* InP (F-43m) with 6.25% of the In atoms replaced by C (1.2×10²¹ cm⁻³), periodically repeated neutral dopants, r2SCAN+rVV10 lattice constants of the pristine host, site symmetry 3m: r2SCAN (remark: not checked against measurements; another form is close in energy, and other methods may prefer it) average C nearest-neighbor distance 2.167 Å, shortest C nearest-neighbor distance 1.870 Å, longest bond distance from C to its first coordination shell 3.057 Å, magnitude of the C off-centring from the lattice site 0.69 Å, total magnetic moment per dopant 1 μ_B, average bond length of the replaced host atom before doping 2.549 Å